Simulation summary

- Ca2AgGaF8 (space group Cmmm): r²SCAN shifted to the HSE06 gap long-wavelength index of refraction 1.47, high-frequency dielectric constant ε∞ 2.16, index of refraction at 589 nm 1.48, long-wavelength refractive-index anisotropy 0.025, Δn at 589 nm 0.026, V-number 77